PBEsol gives NaLi2LaP2 [P-3m1] a Debye temperature from elastic wave velocities of 439.7 K.
PBEsol gives TaNb2Mo3 [Cmmm] a Debye temperature from elastic wave velocities of 357.3 K.
PBEsol gives the rubidium palladium hydride Rb₂PdH₂ [I4/mmm] a Debye temperature from elastic wave velocities of 166.9 K.
HSE06 predicts that Rh3Ga2S2 [R-3m] has a Debye temperature from elastic wave velocities of 377.8 K.